Calculated properties

Task: estimate the HSEsol result for Cd₂Mg₂TeSe₃ (space group C2).
Answer: net magnetic moment 0.00 μB per atom

Q: What does DD-RSH-CAM with spin-orbit coupling give for SnIn₂ZnP₄ (space group I4̄2m)?
A: The calculated band gap is 1.49 eV.

Task: estimate the MPB, on r²SCAN with the gap of HSE06 result for InZnAsSe (space group Pmn2₁).
Answer: shortest wavelength at which a waveguide's dispersion is anomalous 1445 nm

Q: What does r²SCAN+U give for CrTbGeO₅ (space group Pbam)?
A: The formation energy is -2.79 eV per atom.

Q: What does r2SCAN meta-GGA give for the (151) surface of La2Pt4Cu3 (space group Cmce)?
A: The work function is 3.68 eV.

Q: What does r2SCAN meta-GGA give for Ni3RhZn4 (space group Pmmm)?
A: The net magnetic moment is 0.00 μB per atom.

Task: estimate the r2SCAN meta-GGA result for Ti₈O₁₃ (space group P1̄) (remark: the magnetic order is undecided).
Answer: largest atomic moment 0.44 μB, magnetisation 0.00 T, size of the spin polarisation at Fermi level 85 % and lead of parallel spins over the best other order -3 meV per magnetic atom

Task: estimate the r2SCAN meta-GGA result for eitelite Na₂MgC₂O₆(0001) surface.
Answer: ionization potential 4.97 eV

Q: What does r2SCAN meta-GGA give for Cu₂AgAsTe₄(001) surface (space group I4̄2m)?
A: The surface energy is 0.36 J/m².

Task: estimate the optB88-vdW result for K2SrAu4 (space group R-3m).
Answer: formation energy -0.56 eV per atom

Task: estimate the G₀W₀@r²SCAN result for Zn₂Ge₃O₈ (space group P4₃32).
Answer: complexity factor of the holes by G0W0 5.0, hole mass by G0W0, in the lightest direction 3.28 mₑ, hole mass by G0W0, in the heaviest direction 3.28 mₑ, assured complexity factor of the holes by G0W0 5.0 and assured density-of-states mass of the holes by G0W0 8.49 mₑ

Task: estimate the r²SCAN+rVV10 result for HgMg₃Se₄ (space group P4̄3m).
Answer: calculated Kane energy of the transition across the least direct gap 9.13 eV